{"formula": "Hf2 N3 Nb2", "sg": "Imm2", "xc": "HSE12", "DOS within ~0.2 eV of EF [states/eV per atom]": 0.300}